Computed values

Sc₃Y₂ (space group I4/mmm, no. 139) was studied in r²SCAN, where its ⟨V_Bader⟩(Y) equals 29.9 Å^3 and its ⟨V_Bader⟩(Sc) equals 25.6 Å^3.
W₂AlTlO₈ (space group P3̄m1, no. 164) was studied in r2SCAN shifted to the HSE06 gap, where its ordinary index no at 589 nm (E ⊥ c) equals 1.89 and its refractive index along the c axis at 589 nm equals 1.93.
Within r²SCAN, Ba2NiRhGa6 (space group R-3m) is found to have an absorptive part ε2 of the interband dielectric function averaged from 800 to 2500 nm of 39.
CuYLa (space group I4mm, no. 107) was studied in r²SCAN, where its atomic volume equals 27.3 Å³ per atom.
Ti₅Si₂Sb (space group I4/mcm, no. 140) was studied in r²SCAN, where its ωp equals 2.44 eV, its Fermi velocity vF (rms) equals 2.10 ×10⁵ m/s, its ρ0λ product equals 18.5 ×10⁻¹⁶ Ω m², its minimum plasma frequency equals 2.12 eV, its ωp,max equals 2.97 eV and its ρλ product along the best axis equals 12.2 ×10⁻¹⁶ Ω m².
Ga₇Cu₅Ba (space group Imm2, no. 44) was studied in r²SCAN, where its calculated energy gap equals 0.00 eV.
Within HSE06, Y3BO6 (space group Cmc21) is found to have a calculated energy gap of 6.09 eV.
Within r²SCAN, CaAlAs (space group Cmcm) is found to have a real part of the dielectric function at 633 nm of 14 and an imaginary part of the relative permittivity at 633 nm of 4.6.
Pd2Pt8Zn (space group C2/m) was studied in r²SCAN, where its C11 equals 321 GPa, its C12 equals 216 GPa, its C13 equals 182 GPa, its C22 equals 308 GPa, its C23 equals 212 GPa and its C33 equals 330 GPa.
Within r²SCAN, Mg2Ir3Sn2 (space group R-3m) is found to have a real part of the dielectric function at 633 nm of 0.89 and an imaginary part of the relative permittivity at 633 nm of 18.
SnInZr₆ (space group P6̄m2, no. 187) was studied in r²SCAN, where its N(EF) with SOC equals 0.55 per eV per atom.
NiMnAs (space group Pnma, no. 62) was studied in r²SCAN, where its C11 equals 177 GPa, its C12 equals 80.6 GPa, its C13 equals 85.3 GPa, its C22 equals 184 GPa, its C23 equals 113 GPa and its C33 equals 220 GPa.